Compound  Symmetry  Functional  Electron effective mass [m0]
Ba2OF2  Ibam  DFT (r2SCAN)  0.52
ScTaIr2Sb2  Pmn2_1  DFT (r2SCAN)  0.65